Simulation summary

transition-state theory on HSE06-D3(BJ)//r²SCAN+rVV10 run on amorphous Al2O3 with 7.2 OH per nm², carrying the product of O-H* + RuO4 → O-RuO3(OH)*, reaction RuO3(OH)* + H2 → (RuO3(OH)·H2)* (with its H-H bond parted), 1.11 nm² cell, gas at 10 Pa (remark: not checked against measurements; its electronic state is in doubt; one patch of a glass that a learned potential made; the slab has a lower form) finished: log10(r_net / s⁻¹) per site at 150 °C, competing reactions neglected = 2.3, log10(r_net / s⁻¹) per site at 250 °C, competing reactions neglected = 2.5, log10(r_net / s⁻¹) per site at 350 °C, competing reactions neglected = 2.6, log10(r_net / s⁻¹) per site at 450 °C, competing reactions neglected = 2.6